Simulation summary

ordered Al0.5Ga0.5PS3Se (#1)
functional: HSE06
remark: doubtful: it includes the strain energy of another functional's geometry
energy of mixing ΔE_mix (reference states: AlPS3Se and GaPS3Se, both in space group P1): 0.126 meV per atom